formula; space group; case; functional; electron affinity [eV]
Sc₃NO₃; P2₁/m, #11; (010) slab, 6.3 Å film; HSE; 1.87